[r2SCAN meta-GGA] Eu2AlH7 (C2/c): onset of opposite-spin states below the top of the valence band = 2.72 eV, spin splitting between the conduction band edges = 0.51 eV
[r2SCAN meta-GGA] Y6Cu2Al (Immm, No. 71): partial DOS of Y 4d states at EF per eV and Y atom = 0.86, partial DOS of Cu 3d states at EF per eV and Cu atom = 0.078, partial DOS of Al 3p states at EF per eV and Al atom = 0.27
[r2SCAN+rVV10 shifted to the HSE06 gap] Cs2TaI2Br4 (I4/mmm, No. 139): computed absorption onset relative to the band gap = 0.51 eV, direct optical absorption onset E_onset at 10 μm⁻¹ = 1.48 eV, direct absorption coefficient at 589 nm = 0.00 per μm, photovoltaic efficiency limit of a 0.5 μm film from direct optical transitions = 7.7 %
[r2SCAN+U] MnMoF6 (R-3, No. 148): electron mass parallel to the c-axis = 15 m₀